Computed values

Formula, Symmetry, Case, Theory, Remark, Result
NaAlSe2, R-3m, -, PET-OMat-S (machine-learned potential), -, lowest optical phonon at the zone centre (negative if imaginary) 106.1 cm⁻¹; mean lattice thermal conductivity at 300 K 2.792 W/(m K); lattice thermal conductivity across the c axis at 300 K 3.388 W/(m K); lattice thermal conductivity along the c axis at 300 K 1.599 W/(m K); mean lattice thermal conductivity at 300 K with a single isotope of each element 2.822 W/(m K)
HfTiRh2As2, P-4m2, -, HSE06 hybrid DFT, -, density 9.255 g/cm³; mean distance to the nearest neighbour 2.558 Å; mean distance from Ti to its 4 nearest neighbours 2.534 Å; mean distance from Hf to its 4 nearest neighbours 2.605 Å
BeMgGeTe₄, "I4̄, #82", -, DFT (PBEsol), without LO-TO splitting, highest zone-center phonon 450 cm-1
YSc₂InN₄, "P4mm, #99", -, PBE0, -, theoretical smallest direct gap 2.184 eV
Ag₂Ga₂SeSTe₂, "C2, #5", under biaxial strain of -0.5% in the (001) plane, WC, -, theoretical smallest direct gap 0.409 eV
YSc₄GaN₆, "P3̄m1, #164", -, DFT-LDA, without LO-TO splitting, highest zone-center phonon 651 cm-1
Y₂PdAg, "P4/mmm, #123", under biaxial strain of -2% in the (110) plane, DFT (PBEsol), -, volume 21.4 Å³/atom
GeSi7, I-42m, "+3% biaxial strain in the (001) plane, other dimensions held", DFT-LDA, -, theoretical band gap 0.25 eV
SnSi6C, P3m1, at 5 GPa, r2SCAN meta-GGA, without LO-TO splitting, highest zone-center phonon 619 cm-1
Au₃Ag, "Pmm2, #25", 4.5 GPa, r2SCAN meta-GGA, -, lowest optical phonon at the zone centre (negative if imaginary) 48.75 cm⁻¹
Ga₃Al₃TeSe₂S₃, "P31m, #157", -, rVV10, -, electron effective mass 0.17 m_e
Pb₄SnS₄Se, "R3̄m, #166", under biaxial strain of +2% in the (0001) plane, GAM, -, "energy relative to the unstrained cell 5.241 meV/atom; mean in-plane stress, positive in tension 1.466 GPa"
SrCo2P2, P3221, -, r2SCAN meta-GGA, -, formation energy -0.76 eV/atom
ScZr₂MgN, "P4/mmm, #123", under biaxial strain of +2.4% in the (001) plane, PET-OMat-S (machine-learned potential), without LO-TO splitting, highest zone-center phonon 524 cm-1
Mg₃BeSe₂Te₂, "R3m, #160", -, rSCAN, -, hole mass (harmonic mean over directions) 0.509 m_e
Cr₂CSn, "P6₃/mmc, #194", -, HSE06 hybrid DFT, doubtful, bulk modulus 119 GPa
Hg₄ZnS₂Se₃, "Imm2, #44", -, r2SCAN+SOC, -, theoretical band gap 0.00 eV
RuRhPt₂, "P4/mmm, #123", -, DFT (PBEsol), without LO-TO splitting, highest zone-center phonon 217 cm-1
WV₄, "P1̄, #2", -, r2SCAN meta-GGA, -, density of states within about 0.4 eV of the Fermi level 1.333 states/eV per atom; highest zone-centre vibration of the computed cell 263.8 cm⁻¹
CuInSb, "P2₁/m, #11", -, optB86b-vdW, -, density of states within about 0.2 eV of the Fermi level 0.410 states/eV per atom
Ti2MoCu, P4/mmm, on the lattice of Ti2MoAl, r2SCAN meta-GGA, -, resistivity at 300 K 37.6 μΩ cm
2H-carborundum, -, under +4.5% shear between [11̄00] and [0001], DFT-LDA, -, energy relative to the unstrained cell 9.945 meV/atom; shear stress 6.907 GPa
Ra₂ZnF₆, "P3̄m1, #164", -, PET-MAD-S 1.6 (machine-learned potential), -, shear modulus (Hill average) 29.09 GPa; Young's modulus (Hill average) 76.69 GPa; elastic constant C11 108.6 GPa; elastic constant C12 48.76 GPa; elastic constant C13 57.88 GPa; elastic constant C33 88.16 GPa
Sr3SiO5, P-43m, -, MACE-MPA-0+D3(BJ) (machine-learned potential), -, longitudinal speed of sound in a polycrystal 5.643 km/s; transverse speed of sound in a polycrystal 3.071 km/s; elastic Debye temperature 405.2 K